According to rSCAN, WReS$_4$ (space group P$\bar{6}$m2, no. 187) has a magnetic moment of 0.15 μB per atom. At the WC level, GdCo$_5$ (space group P6/mmm, no. 191) (uniaxially strained by -1.5% along [0001]) shows a magnetic moment of 2.34 μB per atom. In the lab, unstrained GdCo5 (CaCu5 type, P6/mmm) shows a saturation moment per atom of 0.267 μB (4.2 K). According to r2SCAN, Cu$_2$BaGeO$_4$ (space group P$\bar{3}$m1, no. 164) has a magnetic moment of 0.08 μB per atom. According to PBE, Fe$_3$NiB$_2$ (space group Fmm2, no. 42) has a magnetic moment of 0.98 μB per atom. At the PBEsol level, Cu$_2$CdSnO$_4$ (space group P$\bar{3}$m1, no. 164) (remark: doubtful) shows a magnetic moment of 0.07 μB per atom. At the PBE+U level, GdTlW$_2$O$_8$ (space group C2/c, no. 15) shows a magnetic moment of 0.58 μB per atom. At the PBE level, Fe$_2$CoNi (space group P2/m, no. 10) shows a magnetic moment of 1.77 μB per atom. At the LDA level, an isolated sheet of NdLaTe$_6$ shows a magnetic moment of 0.42 μB per atom. According to LDA, FeNiB2 (space group Amm2) (+1.2% uniaxial strain along [010]) has a magnetic moment of 0.12 μB per atom. According to vdW-DF-cx, SnVGe$_2$ (space group P$\bar{4}$m2, no. 115) (in the SnSiGe$_2$ lattice) has a magnetic moment of 0.24 μB per atom. According to PBEsol, GdCuSn (space group P6$_3$mc, no. 186) (uniaxially strained by +2% along [1$\bar{1}$00]) has a magnetic moment of 2.37 μB per atom. At the r2SCAN+rVV10 level, B2 MnHg (+3% (111) biaxial strain) shows a magnetic moment of 0.00 μB per atom. According to PBEsol, CuMnAs (space group Pmm2, no. 25) (+0.5% (001) biaxial strain) has a magnetic moment of 0.96 μB per atom. According to PBE+U, KHg$_3$NiF$_9$ (space group P$\bar{6}$c2, no. 188) has a magnetic moment of 0.14 μB per atom. At the HSE06 level, SbFeO$_2$F$_2$ (space group C2/c, no. 15) (+2% (100) biaxial strain) shows a magnetic moment of 0.00 μB per atom. According to rSCAN, MnFeCo$_2$Ni$_4$ (space group Pmm2, no. 25) has a magnetic moment of 1.58 μB per atom. According to PBE+U, Li$_2$V$_6$O$_{13}$ (space group C2/m, no. 12) has a magnetic moment of 0.29 μB per atom. At the PBE level, VAlSe$_3$ (space group R32, no. 155) shows a magnetic moment of 0.40 μB per atom. According to r2SCAN+rVV10, Bi2FeAlO6 (space group Pmm2) (-1% biaxial strain in the (001) plane) (remark: not the ground state) has a magnetic moment of 0.50 μB per atom. At the PBE level, Nb$_3$Co$_4$B$_7$ (space group Cmcm, no. 63) shows a magnetic moment of 0.03 μB per atom. According to r2SCAN, CoCu (space group P3m1, no. 156) has a magnetic moment of 0.91 μB per atom. According to revTPSS, Ti$_3$Fe$_3$Sn$_2$ (space group P$\bar{6}$m2, no. 187) (in the Mn$_3$Fe$_3$Sn$_2$ lattice) has a magnetic moment of 0.43 μB per atom. According to PBEsol, MnRu$_3$B$_2$C$_2$ (space group P$\bar{6}$m2, no. 187) (remark: doubtful) has a magnetic moment of 0.20 μB per atom. At the PBE level, TiSTe (space group P-6m2) shows a magnetic moment of 0.03 μB per atom. According to PBEsol, HfWTi$_2$O$_8$ (space group P$\bar{4}$m2, no. 115) (+3% (110) biaxial strain) has a magnetic moment of 0.12 μB per atom. At the r2SCAN level, BaIrO3 (space group Pm-3m) (remark: doubtful) shows a magnetic moment of 0.25 μB per atom. Measurements on BaIrO3 (9R, C2/m) find a saturation moment per atom of 0.006 μB (single crystal, weak ferromagnetism, approximate, below Tc). At the PBE+U level, Eu$_4$IrTl (space group F$\bar{4}$3m, no. 216) shows a magnetic moment of 4.84 μB per atom. At the TPSS level, PdCrO$_2$ (space group C2/m, no. 12) shows a magnetic moment of 0.00 μB per atom. At the LDA level, CoNiZnSn (space group P4mm, no. 99) (-1.2% (001) biaxial strain) shows a magnetic moment of 0.14 μB per atom. At the r2SCAN level, Na$_2$VWO$_6$ (space group Pnn2, no. 34) shows a magnetic moment of 0.10 μB per atom. At the PBEsol level, TiAg (space group Pm$\bar{3}$m, no. 221) (in the LuAg lattice) shows a magnetic moment of 0.63 μB per atom. At the WC level, a sheet of VWTe4 (on the lattice of TaWTe4) shows a magnetic moment of 0.15 μB per atom.